Simulation summary

SrZnGeO4 in I-4; DFT-HSE06; magnetization M 0.00 Bohr magnetons per atom
BiAu3K3Sb in R3m, no. 160; r²SCAN+rVV10; magnetization M 0.00 Bohr magnetons per atom
LiCN in Pnma; DFT-HSE06; calculated band-gap energy 7.32 eV
YCuSi in P63/mmc; DFT-r2SCAN; mass density 5.37 g/cm3; energy above the convex hull of competing phases -82 meV/atom; E_coh 4.96 eV per atom; D(EF) 0.41 per eV per atom